Computed values

| crystal | symmetry | system | theory | remark | surface energy [J/m2] |
|---|---|---|---|---|---|
| TiRu2Al(110) surface | P4/mmm | 4.3 Å film | PBEsol | - | 2.6 |
| CuSe2(110) surface | Pnnm | 7.9 Å film | PET-MAD-S 1.6 (machine-learned potential) | - | 0.6 |
| L12 MgAg3(111) surface | - | 9.4 Å film | LDA | doubtful: it includes the strain energy of another functional's geometry | 1.1 |
| ZrS2(001) surface | P21/c | 6.2 Å film | r2SCAN | doubtful: it includes the strain energy of another functional's geometry | 0.7 |